First-principles data

We ran transition-state theory on HSE06-D3(BJ)//r²SCAN+rVV10 on the reaction Si2H6(g) → SiH3* + SiH3* (dissociative adsorption) at two neighbouring rebonded atoms at a step's foot (bare Si and bare Si) on stepped Si(001)-(2×1) with rebonded SB steps, H-terminated except at the reaction site (4.73 nm² surface cell) (remark: r2SCAN+rVV10 missed its lab check on barriers) and found that its base-10 logarithm of the rate constant (s⁻¹) at 800 °C, with the adsorbed state as the initial state is 10.7 and its base-10 logarithm of the rate constant (s⁻¹) at 1000 °C, with the adsorbed state as the initial state is 10.9.

We ran transition-state theory on rev-vdW-DF2//r²SCAN+rVV10 on the reaction Si2H6(g) → SiH3* + SiH3* (dissociative adsorption) at the two atoms of one dimer (bare Si and bare Si) on Si0.5Ge0.5(001)-(2×1) with H background coverage around the reaction site (2.46 nm² surface cell) (remark: r2SCAN+rVV10 missed its lab check on barriers; one random arrangement of the alloy) and found that its base-10 logarithm of the rate constant (s⁻¹) at 800 °C, with the adsorbed state as the initial state is 9.9 and its base-10 logarithm of the rate constant (s⁻¹) at 1000 °C, with the adsorbed state as the initial state is 10.3.

We ran transition-state theory on rev-vdW-DF2//r²SCAN+rVV10 on the reaction O-Si(nPr)Cl2* + H2O → O-SiCl2(OH)* + C3H8 (co-reactant's ligand exchange; following O-H* + Si(nPr)Cl3 → O-Si(nPr)Cl2* + HCl; the grafted Si is bonded to one O of the surface) on α-cristobalite SiO2(101) surface with a single-silanol density of 4.9 nm⁻² (1.63 nm² surface cell) (remark: r2SCAN+rVV10 missed its lab check on barriers; a higher saddle may lie on the way) and found that its base-10 logarithm of the rate constant (s⁻¹) at 300 °C, with the adsorbed state as the initial state is -6.9 and its base-10 logarithm of the rate constant (s⁻¹) at 400 °C, with the adsorbed state as the initial state is -4.2.